First-principles data

1. dimerized Si(100)-(2×1), θ(H) = 1 ML, one H on every dimer atom, reaction Si-H* + AlMe2(OiPr) → Si-AlMe(OiPr)* + CH4 (ligand exchange on a hydrogen-ended surface), 1.18 nm² surface cell: RPBE//r2SCAN+rVV10 (remark: not checked against measurements) E_ads before reaction (negative = bound) 0.44 eV, energy change on going from the separated reactants to the separated products -0.33 eV, energy of reaction from isolated reactants to adsorbed products, before any product desorbs -0.14 eV, E_des (product) -0.20 eV